Computed values

Crystal & Symmetry & System & Theory & Computed minimum direct energy gap [eV] \\
\hline
NaLi3Be2S4 & Cm & at 4 GPa & HSE06 & 5.156 \\